First-principles data

interstitial H in amorphous InGaZnO4 of low density (5.24 g/cm³), 168-atom sample no. 6, Fermi level at the conduction band minimum, against ½H2 | DFT (r2SCAN) (remark: a learned potential made the glass; not checked against measurements) | formation energy at the most stable site (charge -1, counting only the hydride at -1) 0.37 eV
H_i defect in amorphous In-Ga oxide, cation ratio In:Ga = 1:1, 180-atom supercell, sample 5, E$_F$ at the CBM, referenced to ½H$_2$ | HISS (remark: a learned potential made the glass; not checked against measurements; includes a lasting rearrangement of the glass) | formation energy at the most stable site (charge -1, as a hydroxyl beside two trapped electrons) 0.11 eV
interstitial H in amorphous In-Ga-Zn-O with an In:Ga:Zn atomic ratio of 1:1:2, 162-atom supercell, sample 3, E$_F$ at the CBM, referenced to ½H$_2$ | DD-PBE0 (remark: a learned potential made the glass; not checked against measurements) | formation energy at the most stable site (charge +1) -0.46 eV | formation energy at the most stable site (charge -1, counting only the hydride at -1) 0.56 eV
interstitial H in amorphous In-Ga-Zn-O with an In:Ga:Zn atomic ratio of 2:2:1, 168-atom supercell, sample 5, E$_F$ at the CBM, referenced to ½H$_2$ | hybrid DFT (HSE06) (remark: a learned potential made the glass; not checked against measurements; the trap may ionise in a larger cell; includes a lasting rearrangement of the glass) | formation energy at the most stable site (charge -1, as a hydroxyl beside two trapped electrons) 0.30 eV
oxygen vacancy in amorphous mixed In–Ga oxide, metal ratio In:Ga = 1:2, 180-atom supercell, sample 6, E$_F$ at the CBM, referenced to ½O$_2$ | HISS (remark: a learned potential made the glass; not checked against measurements) | formation energy at the most stable site (charge +2) 3.74 eV | formation energy at the most stable site (charge 0) 3.07 eV
H_i defect in amorphous In-Zn oxide, cation ratio In:Zn = 1:5, 150-atom supercell, sample 4, E$_F$ at the CBM, referenced to ½H$_2$ | DD-PBE0 (remark: a learned potential made the glass; not checked against measurements) | formation energy at the most stable site (charge +1) -0.82 eV | formation energy at the most stable site (charge -1, counting only the hydride at -1) 0.35 eV
a-In$_2$O$_3$ containing one V_O, 180-atom supercell, sample 4, E$_F$ at the CBM, referenced to ½O$_2$ | DD-PBE0 (remark: a learned potential made the glass; not checked against measurements) | formation energy at the most stable site (charge +2) 1.61 eV
interstitial H in amorphous In-Ga-Zn-O with an In:Ga:Zn atomic ratio of 4:1:1, 174-atom supercell, sample 2, E$_F$ at the CBM, referenced to ½H$_2$ | DD-PBE0 (remark: a learned potential made the glass; not checked against measurements; includes a lasting rearrangement of the glass) | formation energy at the most stable site (charge -1, as a hydroxyl beside two trapped electrons) 0.01 eV
O-site vacancy in amorphous quaternary In–Ga–Zn–O, In:Ga:Zn = 5:1:6, 162-atom supercell, sample 7, E$_F$ at the CBM, referenced to ½O$_2$ | HISS (remark: a learned potential made the glass; not checked against measurements; corrected for the glass's own relaxation) | formation energy at the most stable site (charge +2) 2.31 eV
interstitial H in amorphous In-Ga-Zn-O with an In:Ga:Zn atomic ratio of 1:4:1, 174-atom supercell, sample 7, E$_F$ at the CBM, referenced to ½H$_2$ | DD-PBE0 (remark: a learned potential made the glass; not checked against measurements) | formation energy at the most stable site (charge +1) -0.23 eV | formation energy at the most stable site (charge -1, counting only the hydride at -1) -0.44 eV
H_i defect in amorphous Ga-Zn oxide, cation ratio Ga:Zn = 1:5, 150-atom supercell, sample 3, E$_F$ at the CBM, referenced to ½H$_2$ | DD-PBE0 (remark: a learned potential made the glass; not checked against measurements) | formation energy at the most stable site (charge +1) -0.23 eV | formation energy at the most stable site (charge -1, counting only the hydride at -1) -0.01 eV | formation energy at the most stable site (charge -1, as a hydroxyl beside two trapped electrons) -0.19 eV